First-principles data

Compound; Case; Theory; Vacuum work function [eV]
B2 CoAl; (211) face; DFT-r2SCAN; 4.57